Calculated properties

1. amorphous HfO2 with 6.7 F per nm², surface Hf atom (bonded to 3 O and 3 F, and to Cl of the adsorbate; 2.7 Å below the adsorbate-free surface's top heavy atom) beside intact adsorbed AlCl3, coverage 0.84 per nm²: PBEsol ΔSCF on r²SCAN+rVV10 geometries (remark: its lab check passed, but had no case like this; one small patch, and a learned potential made the glass; the surface is metastable, as it has a lower form; less sure for a transition metal in a compound) ΔBE(Hf 4f7/2) vs. the substrate peak 0.73 eV